DFT results

## AuCsS3 (space group C2/c)
r2SCAN+rVV10 results
mean on-site force constant Φii of Cs: 26 N/m
mean on-site force constant Φii of Au: 143 N/m
mean on-site force constant Φii of S: 142 N/m